1. Rb2PdGe2S6 (#71): rev-vdW-DF2 magnetic moment 0.00 μB/atom
2. SmLuO2(O2) (#8): r²SCAN (remark: 4f moments left out) magnetic moment 0.00 μB/atom
3. ZnAl2Zr7N11 (#8): r²SCAN magnetic moment 0.00 μB/atom
4. Hf2O (#162): GGA-PBEsol magnetic moment 0.00 μB/atom
5. MgCdSb4 (#22): r2SCAN+rVV10 magnetic moment 0.00 μB/atom
6. Li3CuS8 (#148): r²SCAN magnetic moment 0.00 μB/atom
7. Zr3CdO (#63): r²SCAN magnetic moment 0.00 μB/atom
8. KBi(IO3)3(OH) (P-1): r2SCANh magnetic moment 0.00 μB/atom
9. Pt3Ga2Sb (#63): r2SCAN+rVV10 magnetic moment 0.00 μB/atom
10. ScHfN2 (#129): r²SCAN magnetic moment 0.00 μB/atom
11. PbHg3Ti4O12 (R-3): r2SCAN+rVV10 magnetic moment 0.00 μB/atom
12. SrPb4Se5 (R-3m): r2SCAN+rVV10 magnetic moment 0.00 μB/atom